[PBEsol] Mg4CuGa (I422): calculated band gap = 0.0 eV